Computed values

crystal & space group & theory & result \\
\hline
LiTlO & Pmmn & r²SCAN+rVV10 & in-plane electron mass 0.36 mₑ; electron effective mass m$_{n}$* (density of states) 0.94 mₑ; effective conduction band density of states (300 K) 2.3e+19 cm^-3; energy distance from the lowest conduction band to the next 0.45 eV; hole mass 0.96 mₑ; hole effective mass parallel to the layers 2.4 mₑ \\
Er5Ge3C & P63/mcm & r2SCAN & ħω_p (intraband, unscreened) 2.03 eV; minimum Drude plasma frequency over polarization directions 1.20 eV; lowest plasmon frequency 15.70 eV; solar absorptivity of the opaque material 53 %; daylight transmission at 10 nm thickness 30 %; width of the hyperbolic frequency range 0.00 eV \\
Y$_{4}$AuGe$_{8}$ & Pmm2, orthorhombic & r2SCAN & volume per atom 21.1 Å³/atom \\
Sc$_{6}$GeP$_{2}$Se$_{3}$ & C2/m, monoclinic & r2SCAN & optical dielectric constant (real part, 633 nm) 5.9; imaginary part of the dielectric function at 633 nm 10 \\
UPt$_{2}$Si$_{2}$ & C2/m, monoclinic & r2SCAN & silicon 3p occupation number per atom 2.8; DOS-weighted average of E − E$_{F}$ over occupied Si 3p states -4.37 eV \\
Ti$_{2}$InSn & P4/mmm, tetragonal & r2SCAN & volume per atom 19.3 Å³/atom \\
MnC6O2N6H8 & C2/m & r²SCAN+rVV10 & AFM–PM transition temperature T$_{N}$ 0.92 K; mean-field ordering temperature 5.3 K; θ$_{CW}$ -6.2 K \\
AgMo6Te6 & C2/m & r²SCAN+rVV10 & DOS(E$_{F}$) 0.28 per eV per atom \\